When the reaction O-H* + Mn(iPr-amd)2 → O-Mn(iPr-amd)* + HiPr-amd (Mn(iPr-amd)2 = bis(N,N'-diisopropylacetamidinato)manganese) at a full inhibitor layer of (dimethylamino)trimethylsilane (bound by SiMe3(NMe2) + H* → SiC3H9* + C2H7N; 2.8 per nm²), less one molecule per cell, on amorphous SiO₂ film surface with an areal OH density of 4.1/nm² (supercell area of 1.45 nm²) is calculated with HSE06-D3(BJ)//r2SCAN+rVV10 (remark: not checked against measurements; one patch of a glass that a learned potential made; the slab has a lower form), the apparent barrier (transition state vs. separated reactants) is -0.27 eV, the E(adsorbed products) − E(separated reactants) is -1.07 eV and the net reaction energy with reactants and products at infinite separation is -0.35 eV. We ran rev-vdW-DF2//r2SCAN+rVV10 on the reaction [C3H7O]* + Ru(EtCp)2 → EtCp* + [C3H7O]Ru(EtCp) (Ru(EtCp)2 = bis(ethylcyclopentadienyl)ruthenium) at a full inhibitor layer of isopropanol (bound by iPrOH → C3H7O* + ½ H2; 3.4 per nm²), less one molecule per cell, on bare Cu(111) (1.48 nm² cell) (remark: not checked against measurements; a lower path may exist; an inhibitor lifts off the surface, over an unknown barrier; from a constrained structure, not a true saddle; the true top may be higher) and found that its apparent barrier (transition state vs. separated reactants) is 2.41 eV and its transition-state energy relative to the adsorbed state is 3.24 eV. When the reaction [C6H6N]* + Mo(CO)6 → [C6H6N]Mo(CO)5* + CO at a full inhibitor layer of aniline (bound by aniline → C6H6N* + ½ H2; 4.5 per nm²) on clean TiN (100) facet (supercell area of 1.78 nm²) is calculated with r2SCAN+rVV10 (remark: not checked against measurements; from a constrained structure, not a true saddle), the apparent barrier (transition state vs. separated reactants) is 4.83 eV and the transition-state energy relative to the adsorbed state is 5.15 eV. When the reaction [C6H5N]H* + LaCp3 → [C6H5N]La(C5H5)2* + CpH (LaCp3 = tris(cyclopentadienyl)lanthanum) at a full inhibitor layer of aniline (bound by aniline + OH* → C6H6N* + H2O; 4.2 per nm²), less one molecule per cell, on amorphous HfO₂ film surface with an areal OH density of 6.7/nm² (supercell area of 1.19 nm²) is calculated with HSE06-D3(BJ)//r2SCAN+rVV10 (remark: not checked against measurements; one patch of a glass that a learned potential made), the apparent barrier (transition state vs. separated reactants) is 0.91 eV, the transition-state energy relative to the adsorbed state is 2.06 eV, the E(adsorbed products) − E(separated reactants) is 0.68 eV and the net reaction energy with reactants and products at infinite separation is 0.34 eV. When the reaction [C6H6N]* + HfCl4 → Cl* + [C6H6N]HfCl3* at a full inhibitor layer of aniline (bound by aniline → C6H6N* + ½ H2; 3.9 per nm²), less one molecule per cell, on Mo(110) surface covered by half a monolayer of oxygen on triply coordinated sites in a (2×1) pattern (supercell area of 1.82 nm²) is calculated with r2SCAN+rVV10 (remark: not checked against measurements; the top may be a constrained point on the way into the layer), the apparent barrier (transition state vs. separated reactants) is -0.02 eV. We ran optB88-vdW//r2SCAN+rVV10 on the reaction HfCp(NMe2)3 → C11H22HfN3* + H* (by C-H scission; HfCp(NMe2)3 = (cyclopentadienyl)tris(dimethylamido)hafnium) at a full inhibitor layer of butyltrihydroxysilane (bound by Si(nBu)(OH)3 → SiC4H11O3* + ½ H2; 5.1 per nm²) on Ru(0001) (clean surface) (supercell area of 1.57 nm²) (remark: not checked against measurements; from a constrained structure, not a true saddle) and found that its apparent barrier (transition state vs. separated reactants) is 6.07 eV, its transition-state energy relative to the adsorbed state is 7.02 eV and its increase in TS energy caused by the inhibitor, relative to the uninhibited surface, each at its best site is 8.25 eV. We ran r2SCAN+rVV10 on the reaction [C4H9O3P]H* + MoO2Cl2 → [C4H9O3P]MoOCl2(OH)* at a full inhibitor layer of butylphosphonic acid (bound by BuPO3H2 → PC4H10O3* + ½ H2; 5.4 per nm²), less one molecule per cell, on Co(0001) (clean surface) (supercell area of 1.47 nm²) (remark: not checked against measurements; the top may be a constrained point on the way into the layer) and found that its apparent barrier (transition state vs. separated reactants) is -0.08 eV. When the reaction O-H* + Ru(EtCp)2 → O-Ru(EtCp)* + EtCpH (Ru(EtCp)2 = bis(ethylcyclopentadienyl)ruthenium) at a full inhibitor layer of aniline (bound by aniline + OH* → C6H6N* + H2O; 3.8 per nm²), less one molecule per cell, on disordered RuO2 layer on Ru(0001), with 3.8 OH per nm² (a model of ruthenium's native oxide) (1.57 nm² cell) is calculated with optB88-vdW//r2SCAN+rVV10 (remark: not checked against measurements; its electronic state is in doubt; one patch of a glass that a learned potential made), the apparent barrier (transition state vs. separated reactants) is 0.76 eV, the transition-state energy relative to the adsorbed state is 2.31 eV, the increase in TS energy caused by the inhibitor, relative to the uninhibited surface, each at its best site is 0.67 eV, the E(adsorbed products) − E(separated reactants) is 0.28 eV and the net reaction energy with reactants and products at infinite separation is 0.82 eV.